Q: What does r2SCAN give for Ba4ZnTiTa2O12 (space group P4/mmm) (remark: has imaginary modes)?
A: The most imaginary phonon frequency is -160 cm-1 and the highest phonon frequency is 805 cm-1.

Q: What does r2SCAN give for Y3Ag4AsS8 (space group R-3m) (remark: has imaginary modes)?
A: The most imaginary phonon frequency is -156 cm-1 and the highest phonon frequency is 305 cm-1.